Simulation summary

mTASK run on BeCd4S5 in No. 82 finished: calculated energy band gap = 3.39 eV
PBEsol run on SrNi4P2(100) surface in No. 65, thickness t = 9.7 Å finished: calculated energy band gap = 0.00 eV
sX-LDA run on CuSnBiTe3 in P21/m, (010) surface, 8.5 Å film finished: calculated energy band gap = 1.31 eV
PBEsol run on Sc6Sb5Se(010) surface in No. 12, thickness t = 18.3 Å finished: calculated energy band gap = 0.00 eV
HISS run on As3Se4 in R-3m finished: calculated energy band gap = 0.00 eV
DSH run on SrCaZrPbO6 in R3 finished: calculated energy band gap = 5.04 eV
B1WC run on Zn8Se4Te3S in No. 160 finished: calculated energy band gap = 1.57 eV
evGW0@r2SCAN run on Cd2MgS3 in No. 9 finished: calculated energy band gap = 3.22 eV
r2SCAN+rVV10 run on LaCrS3 in No. 62 finished: calculated energy band gap = 0.30 eV
HSE06 run on La3RhAl3Ge2 in No. 189 finished: calculated energy band gap = 0.00 eV
HSE12 run on Ba3WO6 in C2/m, (010) surface, 6.1 Å film finished: calculated energy band gap = 3.94 eV
PBEsol+DMFT run on Cr12SnSi3 in No. 202 finished: calculated energy band gap = 0.00 eV
M06-SX run on Zr2TiPd4Sb4 in No. 121 finished: calculated energy band gap = 0.73 eV
HSEsol run on BiAlO3, (100) film, about 8 Å thick (on the ordered crystal's own axes), with Sc for the outermost Bi finished: calculated energy band gap = 3.75 eV
WC run on Li2Mn2TiSe6 in No. 162 finished: calculated energy band gap = 0.00 eV
PBEsol run on RuBiSb in P21/c, (010) surface, 10.2 Å film finished: calculated energy band gap = 0.00 eV
HSE06 run on Pb2ZnReO6 in I4/m finished: calculated energy band gap = 0.00 eV
LDA run on Hf6MnAs2 in P-62m finished: calculated energy band gap = 0.00 eV
PBEsol run on ScMoO2 in R-3m, (10-10) surface, 4.4 Å film finished: calculated energy band gap = 0.00 eV
HSE12s run on Ti4AlSnC2(11-20) surface in No. 187, thickness t = 6.2 Å finished: calculated energy band gap = 0.00 eV
HSEsol run on Ta4NiP(101) surface in No. 124, thickness t = 3.8 Å finished: calculated energy band gap = 0.00 eV
GW (G₀W₀@PBEsol) run on InGaAlP3 in Cc, (010) surface, 11.9 Å film finished: calculated energy band gap = 2.11 eV
HSE06 run on SrSiAs2, slab cut parallel to the (110) plane, roughly 10 angstroms thick, using the ordered phase's crystallographic axes, outermost arsenic atoms replaced by phosphorus finished: calculated energy band gap = 1.75 eV
r2SCAN run on Mg2Sc2MnS6(110) surface in No. 12, thickness t = 5.2 Å finished: calculated energy band gap = 1.35 eV